First-principles data

| crystal | system | theory | remark | result |
|---|---|---|---|---|
| transition state for diffusion of N into the Al-terminated θ-CuAl2(001) surface | 5.5×10¹⁴ N atoms/cm² adlayer (4 per cell), weakest-bound atom, others on the surface, between most stable sites at ≤ 2.15 Å and 2.15–5 Å depth | rev-vdW-DF2 | - | largest shift in a host atom's position caused by all nitrogen atoms in the cell 1.07 Å; lattice distortion energy of the host per cell, induced by all N atoms together 1.96 eV |
| subsurface interstitial F under the Mo(111) surface | the most weakly bound atom of an adsorbed layer of 9.7 F atoms/nm² (5 per cell), with the others left on the surface, most stable site 2.15 to 4.3 Å deep | rev-vdW-DF2 | metastable, as a structure with another adatom moved lies lower | largest shift in a host atom's position caused by all fluorine atoms in the cell 0.49 Å; lattice distortion energy of the host per cell, induced by all F atoms together 2.63 eV |